Simulation summary

According to r2SCAN+rVV10, rhombohedral Cl3S24Sb in R3m has an electrons per atom (filled shells, Sb 5s) of 1.8, a band centre from the valence band top (filled shells, Sb 5s) of -8.26 eV, an electrons per atom (filled shells, Sb 5p) of 2.1, an electrons per atom (filled shells, S 3p) of 4.1, an electrons per atom (filled shells, Cl 3p) of 5.4 and a band centre from the valence band top (filled shells, Cl 3p) of -3.05 eV.

According to r2SCAN, tetragonal Ag4La2MgSn3 in P-4m2 has an electrons per atom (filled shells, Sn 5s) of 1.5, a band centre from the Fermi level (filled shells, Sn 5s) of -7.60 eV, an electrons per atom (filled shells, Sn 5p) of 3.3 and a band centre from the Fermi level (filled shells, Sn 5p) of -2.39 eV.

According to r2SCAN+rVV10, Tl4Y3InS8 in R-3m has an electrons per atom (filled shells, In 5p) of 1.5, an electrons per atom (filled shells, S 3p) of 4.7 and a band centre from the valence band top (filled shells, S 3p) of -2.59 eV.

At the r2SCAN level, tetragonal La2MoO6 in I-42m shows an electrons per atom (filled shells, O 2p) of 4.7 and a band centre from the valence band top (filled shells, O 2p) of -1.64 eV.